MACE-MPA-0 (machine-learned potential) predicts that B-tantala has a formation energy of -3.0 eV per atom. When Ta2O5 (phase not stated) is measured, the formation enthalpy is -2090.9 kJ/mol (298 K). DFT (r2SCAN) predicts that the (010) ordered Ga0.8Al0.2P0.2As0.8 surface in Cm (7.9 Å film) has an ionization energy of 5.4 eV.